Hf$_{La}$ (19-fold site) in monoclinic La$_2$Ti$_2$SiO$_9$ [No. 12] (1/4 substitution) was studied in DD-r²SCANH, where its computed HOMO-LUMO energy gap ΔE$_{HL}$ equals 0.000 eV.
FeSi-type RuGe was studied in LDA, where its computed HOMO-LUMO energy gap ΔE$_{HL}$ equals 0.113 eV.
Within HSE06, Sn$_{As}$ (site 2 of 2) in rhombohedral In$_7$As$_4$Sb$_3$ [No. 146] (1/8 substitution) is found to have a computed HOMO-LUMO energy gap ΔE$_{HL}$ of 0.000 eV.
rhombohedral PbSnSSe [No. 160] was studied in HSE06, where its computed HOMO-LUMO energy gap ΔE$_{HL}$ equals 0.095 eV.